DFT results

Within MACE-MPA-0 (machine-learned potential), the (1 0 0) K2NiCl4 surface (I4/mmm) (11.8 Å film) is found to have a surface energy per unit area of 0.15 J/m².
Within HSEsol, the (11-20) Ni2AuSn4 surface (R-3m) (8.4 Å film) (remark: doubtful: it includes the strain energy of another functional's geometry) is found to have a surface energy per unit area of 1.08 J/m².
Gallium-site tin (Sn_Ga) (4-fold site) in Sr2Rh4ZnGa3 (C222) (1 in 9) was studied in PBEsol, where its electronic DOS in a window of about ±0.4 eV centered on the Fermi energy equals 0.384 states/eV per atom.
ZrRuRhGa (F-43m) was studied in rev-vdW-DF2, where its electronic DOS in a window of about ±0.2 eV centered on the Fermi energy equals 0.104 states/eV per atom.
A neutral oxygen interstitial (O_i) in Si6CGe5 (C222) (24-atom cell, from the pure elements) was studied in LDA (remark: doubtful: it includes the strain energy of another functional's geometry), where its formation energy equals -2.62 eV.
Within PET-OMAD-S (machine-learned potential), Cu2GeSTe2 (Cm) is found to have a volume of 23.4 Å3/atom.
Within PBEsol, Bi substituting for Si (site 3 of 3) in Fe11Si5 (Pm-3m) (20% Bi) is found to have an electronic DOS in a window of about ±0.4 eV centered on the Fermi energy of 0.849 states/eV per atom, a spin polarization near the Fermi level of 18.91 %, a net spin magnetisation per cell of 13.99 μ_B and a highest spin magnetic moment among all atomic sites of 2.713 μ_B.
Within r2SCAN, V2CrMn (P4/mmm) is found to have a cell length a of 4.067 Å and a c of 2.872 Å.
Within LMBJ, Sn substituting for As in chalcopyrite MgSiAs2 (I-42d) (12.5% Sn) is found to have a net spin magnetisation per cell of 1 μ_B and a highest spin magnetic moment among all atomic sites of 0.326 μ_B.
Within r2SCAN, a neutral Ta vacancy (site 1 of 2) in LuScTa2O8 (P2) (24-atom cell, from the pure elements) is found to have a formation energy of 16.83 eV.
Within LAK, Ni3AgAl2 (P4/mmm) is found to have an electronic DOS in a window of about ±0.4 eV centered on the Fermi energy of 0.460 states/eV per atom.
Within MACE-MPA-0 (machine-learned potential), Pb3ZrTiSnO9 (Cm) is found to have a highest Γ-point phonon frequency of the simulation cell of 757.9 cm-1 and a mixing energy relative to Pb3Ti2SnO9 and Pb3Zr2SnO9 in the Cm structure of -0.634 meV atom⁻¹.
Copper-site iron (Fe_Cu) (next to 4 Ag and 8 Al) in AgCu3Al12 (Fmmm) (1 in 6) was studied in PBEsol, where its electronic DOS in a window of about ±0.4 eV centered on the Fermi energy equals 0.348 states/eV per atom.
Cu2FeAlO4 (P-3m1) was studied in r2SCAN, where its formation energy from the elements equals -1.73 eV atom⁻¹.
A two-dimensional structure of In4Ga2Te3Se3 (Cm) (1 layer) was studied in rVV10, where its calculated electronic band gap equals 0.92 eV.
Within r²SCAN+D3(BJ)-ATM, CaCu2AlS4 (I-42m) is found to have an electronic DOS in a window of about ±0.4 eV centered on the Fermi energy of 0.365 states/eV per atom.